r²SCAN+D3(BJ)-ATM gives RbLi2InCl6 (R-3) a ΔH<sub>f</sub> of -1.91 eV/atom.
PET-OMAD-S (machine-learned potential) gives Nb<sub>2</sub>W<sub>2</sub>C<sub>3</sub> (R3m, rhombohedral) a ΔH<sub>f</sub> of -0.31 eV/atom.